Calculated properties

Sc<sub>3</sub>Hf<sub>2</sub>ZrN<sub>6</sub> (scandium hafnium zirconium nitride) in C2/m, (010) surface, slab thickness = 9.5 Å / r²SCAN / calculated band-gap energy: 0.00 eV
CsAgTeS3 in P21/c / HISS+SOC / calculated band-gap energy: 2.98 eV [measured: CsAgTeS3 (β-KAgTeS3 type): band gap 2.4 eV]
ZnCd<sub>2</sub>SSe<sub>2</sub>(110) slab in Cmc2<sub>1</sub>, slab thickness = 18.6 Å / HISS / calculated band-gap energy: 2.07 eV
intermetallic HfZr<sub>3</sub>Ti<sub>2</sub>Ni<sub>2</sub> in I4mm / r²SCAN / calculated band-gap energy: 0.00 eV
Ta4OsRu3 in C2 / rMS-RPBEl / calculated band-gap energy: 0.00 eV
intermetallic NbWMo(100) slab in C2/m, slab thickness = 7.8 Å / HISS+SOC / calculated band-gap energy: 0.00 eV
NaCu<sub>4</sub>Se<sub>4</sub> (sodium copper selenide) in P-3m1 / GGA-PBEsol / calculated band-gap energy: 0.00 eV
Ag<sub>2</sub>AuVS<sub>4</sub> (silver gold vanadium sulfide) in I-42m, (100) surface, slab thickness = 13.8 Å / HSEsol+SOC / calculated band-gap energy: 0.64 eV
Tl2S2Te in Cmc21, (110) surface, 5.9 Å film / mTASK / calculated band-gap energy: 2.69 eV
intermetallic Mg<sub>6</sub>In<sub>2</sub>Ga(10-10) slab in P-62m, slab thickness = 13.9 Å / HSEsol+SOC / calculated band-gap energy: 0.00 eV
intermetallic TiTaIr<sub>2</sub>(110) slab in P4/mmm, slab thickness = 10.2 Å / HSE / calculated band-gap energy: 0.00 eV
intermetallic W<sub>6</sub>Ag in R-3 / r²SCAN / calculated band-gap energy: 0.00 eV